Calculated properties

We ran LDA on Na4AuI2Cl (P2/m, no. 10) and found that its formation energy is -1.22 eV per atom.
We ran HSE on Hf2Ta2CN3 (Cmmm) and found that its theoretical band gap is 0.00 eV.
We ran r²SCAN+rVV10 on Ti6P (P-31m, no. 162) (remark: doubtful: it includes the strain energy of another functional's geometry) and found that its formation energy is -0.26 eV per atom.
When Pb5SnS5Te (P3m1, no. 156) (-2% (11-20) biaxial strain) is calculated with rVV10, the lowest optical phonon at the zone centre (negative if imaginary) is 22.07 cm⁻¹.
We ran PET-MAD-S 1.6 (machine-learned potential) on Zr2Bi (I4/mmm, no. 139) and found that its bulk modulus is 89 GPa.
We ran GGA-PBEsol on Zr2CrN (P-3m1, no. 164) and found that its elastic constant C33 is 228.3 GPa, its elastic constant C44 is 62.10 GPa, its highest zone-centre vibration of the computed cell is 512.7 cm⁻¹, its largest spin moment on one atom is 2.377 μB, its Poisson's ratio (Hill average) is 0.243 and its longitudinal speed of sound in a polycrystal is 5.884 km/s.
We ran GGA-PBEsol on Mo2WB2 (P4/mbm, no. 127) and found that its formation energy is -0.40 eV per atom.
When SrVF6 (R-3m, no. 166) is calculated with AM05, the lowest optical phonon at the zone centre (negative if imaginary) is -34.21 cm⁻¹.
We ran PBEsol+D3(BJ) on Ba2BeN2 (I4/mmm) (-0.75% uniaxial strain along [100]) and found that its lowest optical phonon at the zone centre (negative if imaginary) is 58.58 cm⁻¹.
We ran SevenNet-0 (machine-learned potential) on RbK2ReO4 (I-4, no. 82) (under 10 GPa pressure) and found that its volume is 16.6 Å³ per atom.
We ran HSE on AuIrS2 (R-3m, no. 166) and found that its theoretical smallest direct gap is 2.584 eV.
When Cd3HgZn2Te6 (P3m1, no. 156) is calculated with r²SCAN (remark: without LO-TO splitting), the highest zone-center phonon is 187 cm⁻¹.